Computed values

When a Zn atom (with a share of the trapped electrons; neighbours O at 2.05, 2.16, 2.17 and 2.24 Å; nearest metal Ga at 2.58 Å; 1.93 Å from the defect) at an O vacancy (charge 0; the missing O was bonded to 2 Ga and 1 Zn; nearest metals Ga at 1.3 Å, Zn at 1.9 Å, Ga at 2.5 Å, Ga at 3.1 Å and Zn at 3.4 Å) in glassy InGaZnO$_{4}$ is calculated with HSE06 on r2SCAN geometries (remark: such values missed their lab check; a learned potential made the glass), the ⁶⁷Zn NMR quadrupolar coupling parameter C_Q is -15.6 MHz and the η$_{Q}$ is 0.69.